First-principles data

We ran r²SCAN+rVV10 on the etch step (*Ge)SiH2(OH) + HF(g) → *GeH + SiH2F(OH)(g) (HF breaking the last Si-Ge back bond) on Ge(111), with one H on each top Ge atom (1.25 nm² cell) (remark: this method missed its lab check on barriers) and found that its activation energy E_a with respect to the adsorbed reactant state is 1.48 eV, its barrier height relative to the separated reactants is 1.06 eV and its activation energy of the reverse reaction starting from the adsorbed products is 2.36 eV.

When the reaction F* + H* → HF(g) (recombinative desorption) at two neighbouring top atoms (Ge-F and Sn-H) on otherwise hydrogen-terminated Ge(111) surface (1.25 nm² cell) is calculated with HSE06-D3(BJ)//r²SCAN+rVV10 (remark: r2SCAN+rVV10 missed its lab check on barriers), the activation energy is 1.68 eV, the reverse reaction barrier relative to the adsorbed product state is 0.50 eV and the overall activation energy, largest rise from any state to a later one, with desorption included is 1.68 eV.

We ran rev-vdW-DF2//r²SCAN+rVV10 on the reaction La-O-H* + SiCl4 → La-O-SiCl3* + HCl (next cycle's ligand exchange; following O-H* + LaCp3 → O-La(C5H5)2* + CpH and then O-La(C5H5)2* + H2O → O-La(C5H5)(OH)* + CpH and then O-La(C5H5)(OH)* + H2O → O-La(OH)2* + CpH; the grafted La is bonded to two O and two OH of the surface) on α-cristobalite SiO2(101) with 4.9 single silanols per nm² (1.63 nm² cell) (remark: r2SCAN+rVV10 missed its lab check on barriers; a lower path may exist; the starting surface has a lower form) and found that its E_a from an intermediate is 0.49 eV, its E_TS relative to the separated reactants is -0.78 eV, its activation energy of the back reaction from an intermediate is 0.90 eV and its overall activation energy (maximum energy increase from any state to any later state, including desorption) is 0.76 eV.

We ran HSE06-D3(BJ)//r²SCAN+rVV10 with a ωB97M-V cluster correction on the reaction Si-H* + V(NMe2)4 → Si-V(NMe2)3* + HNMe2 (ligand exchange on a hydrogen-ended surface) on Si(100)-(2×1), with one H on each dimer atom (1.18 nm² cell) (remark: not checked against measurements; a lower path may exist) and found that its energy barrier measured from the adsorbed state is 1.03 eV, its transition state energy with respect to the isolated reactants is 0.26 eV, its reverse reaction barrier relative to the adsorbed product state is 0.47 eV and its overall activation energy, largest rise from any state to a later one, with desorption included is 1.03 eV.

We ran HSE06-D3(BJ)//r²SCAN+rVV10 on the ligand transfer O* + Htfac → O-H* + tfac* (tfac = trifluoroacetylacetonate), which hands tfac to a top Ti atom (originally bonded to 5 O) on clean (110) facet of rutile-structured TiO2 (1.15 nm² cell) (remark: not checked against measurements; sensitive to the slab's thickness; the barrier may be largely the molecule's release from another site) and found that its energy barrier from the adsorbed state is 0.24 eV, its TS energy relative to separated reactants is -1.20 eV, its E_a,rev is 1.00 eV and its max_(i<j) (E_j − E_i) along the reaction path is 0.24 eV.

We ran rev-vdW-DF2//r²SCAN+rVV10 on the reaction O-SnMe3* + H2O → O-SnMe2(OH)* + CH4 (co-reactant's ligand exchange; following O-H* + SnMe4 → O-SnMe3* + CH4; the grafted Sn is bonded to one O of the surface) on hydroxylated bixbyite In2O3(111) (3.4 bridging OH nm⁻²) (1.78 nm² cell) (remark: r2SCAN+rVV10 missed its lab check on barriers; a higher saddle may lie on the way; the barrier may be largely the molecule's release from another site) and found that its energy barrier measured from the adsorbed state is 1.61 eV, its transition state energy with respect to the isolated reactants is 0.71 eV and its reverse reaction barrier relative to the adsorbed product state is 1.63 eV.

We ran rev-vdW-DF2//r²SCAN+rVV10 on the ligand transfer F* + SiI4 → I* + SiFI3, which hands I to a top Li atom (originally bonded to 5 F) on LiF(100) surface (1.18 nm² cell) (remark: r2SCAN+rVV10 missed its lab check on barriers) and found that its energy barrier from the adsorbed state is 1.02 eV, its TS energy relative to separated reactants is 0.63 eV and its activation energy of the reverse reaction, measured from the adsorbed products is 0.18 eV.

We ran r²SCAN+rVV10 on the etch step (*N)2(*NH)SnF + HF(g) + H2O(g) → (*N)2SnF2···*NH2 + H2O(g) (HF adding across the Sn-N back bond (to *NH), with H2O as the proton's relay; Sn in place of the reacting Si atom) on β-Si3N4(0001) with 6.0 NH2 and 6.0 NH per nm² (1.50 nm² cell) (remark: this method missed its lab check on barriers; a lower path may exist) and found that its activation energy E_a with respect to the adsorbed reactant state is 1.01 eV.